r2SCAN gives D023 Pd3In a density of 11.28 g/cm³, an energy above competing phases of -23 meV/atom, a cohesive energy of 4.18 eV/atom and a states at Fermi level of 0.19 per eV per atom.

r²SCAN+rVV10 predicts that Pd8Te in I4/mmm, #139 has a density of 11.77 g/cm³, an energy above competing phases of 8 meV/atom, a cohesive energy of 4.37 eV/atom and a states at Fermi level of 0.99 per eV per atom.

r2SCAN gives NaC6 in P6/mmm a density of 2.17 g/cm³, an energy above competing phases of 15 meV/atom, a cohesive energy of 6.67 eV/atom and a states at Fermi level of 0.23 per eV per atom.

r²SCAN+rVV10 predicts that sulvanite Cu3NbSe4 in P-43m has a density of 5.63 g/cm³, an energy above competing phases of -74 meV/atom and a cohesive energy of 4.31 eV/atom.